Simulation summary

According to DFT (r2SCAN), the yttrium bismuth oxide Y6BiO12 [R-3] has a 4d-projected electron count per Y site in the occupied bands of 1.2, an yttrium 4d band centre (filled states only, valence band top at zero) of -2.15 eV, a 6s-projected electron count per Bi site in the occupied bands of 1.0, a bismuth 6s band centre (filled states only, valence band top at zero) of -8.37 eV, a 6p-projected electron count per Bi site in the occupied bands of 1.1 and a bismuth 6p band centre (filled states only, valence band top at zero) of -3.86 eV.

At the DFT (r2SCAN) level, the calcium palladium platinum antimonide Ca2PdPt3Sb4 [P-4m2] shows a 5p-projected electron count per Sb site in the occupied bands of 3.6 and a normalized first moment of the occupied Sb 5p projected density of states about E_F of -3.88 eV.

According to r2SCAN+rVV10, Cs3Er2I9 [P63/mmc] has a 5p-projected electron count per Cs site in the occupied bands of 6.0, a cesium 5p band centre (filled states only, valence band top at zero) of -7.57 eV, a 5d-projected electron count per Er site in the occupied bands of 1.9, a 5p-projected electron count per I site in the occupied bands of 5.4 and an iodine 5p band centre (filled states only, valence band top at zero) of -1.39 eV.

According to DFT (r2SCAN), the lanthanum palladium aluminum germanide LaPdAlGe2 [I-4m2] has a 3p-projected electron count per Al site in the occupied bands of 1.9, a normalized first moment of the occupied Al 3p projected density of states about E_F of -4.83 eV, a 4s-projected electron count per Ge site in the occupied bands of 1.3, a normalized first moment of the occupied Ge 4s projected density of states about E_F of -9.56 eV, a 4p-projected electron count per Ge site in the occupied bands of 2.9 and a normalized first moment of the occupied Ge 4p projected density of states about E_F of -3.78 eV.

At the DFT (r2SCAN) level, the palladium rhodium telluride Pd2RhTe4 [C2/m] shows a 5p-projected electron count per Te site in the occupied bands of 4.1 and a normalized first moment of the occupied Te 5p projected density of states about E_F of -3.81 eV.

At the DFT (r2SCAN) level, the nickel ruthenium zinc germanide NiRuZnGe [F-43m] shows a 3d-projected electron count per Ni site in the occupied bands of 9.0, a normalized first moment of the occupied Ni 3d projected density of states about E_F of -2.35 eV, a 4d-projected electron count per Ru site in the occupied bands of 7.8, a normalized first moment of the occupied Ru 4d projected density of states about E_F of -2.81 eV, a 3d-projected electron count per Zn site in the occupied bands of 9.9 and a normalized first moment of the occupied Zn 3d projected density of states about E_F of -7.97 eV.

At the DFT (r2SCAN) level, intermetallic ZrRuPtIn [I-4m2] shows a 5s-projected electron count per In site in the occupied bands of 1.1, a normalized first moment of the occupied In 5s projected density of states about E_F of -6.74 eV, a 5p-projected electron count per In site in the occupied bands of 2.3 and a normalized first moment of the occupied In 5p projected density of states about E_F of -3.61 eV.

At the DFT (r2SCAN) level, intermetallic Y2Pt3ZnSn4 [P-4m2] shows a 5s-projected electron count per Sn site in the occupied bands of 1.4, a normalized first moment of the occupied Sn 5s projected density of states about E_F of -8.23 eV, a 5p-projected electron count per Sn site in the occupied bands of 3.0 and a normalized first moment of the occupied Sn 5p projected density of states about E_F of -3.60 eV.

At the r2SCAN+U level, the europium neptunium oxide EuNpO4 [C2/c] shows a 5f-projected electron count per Np site in the occupied bands of 3.6, a neptunium 5f band centre (filled states only, valence band top at zero) of -1.50 eV, a 2p-projected electron count per O site in the occupied bands of 4.6 and an oxygen 2p band centre (filled states only, valence band top at zero) of -2.91 eV.

According to DFT (r2SCAN), SmRu2B2 [Fddd] has a 5d-projected electron count per Sm site in the occupied bands of 1.9, a normalized first moment of the occupied Sm 5d projected density of states about E_F of -2.58 eV, a 4d-projected electron count per Ru site in the occupied bands of 7.2, a normalized first moment of the occupied Ru 4d projected density of states about E_F of -2.64 eV, a 2p-projected electron count per B site in the occupied bands of 2.3 and a normalized first moment of the occupied B 2p projected density of states about E_F of -3.22 eV.

According to DFT (r2SCAN), intermetallic MnCo3Ga4 [P4/mmm] has a 4p-projected electron count per Ga site in the occupied bands of 2.4 and a normalized first moment of the occupied Ga 4p projected density of states about E_F of -4.51 eV.

According to DFT (r2SCAN), Ce2CoTiS5 [Cmc21] has a 5d-projected electron count per Ce site in the occupied bands of 1.8, a 4f-projected electron count per Ce site in the occupied bands of 1.2, a cerium 4f band centre (filled states only, valence band top at zero) of -0.55 eV, a 3d-projected electron count per Co site in the occupied bands of 7.6, a cobalt 3d band centre (filled states only, valence band top at zero) of -2.47 eV and a 3d-projected electron count per Ti site in the occupied bands of 2.8.